tBuCOOH adsorbed on Mo(110), with half a layer of O in threefold hollows (2×1), coverage 0.89 per nm², intact
functional: vdW-DF2
shortest bond from adsorbate O to surface Mo: 2.32 Å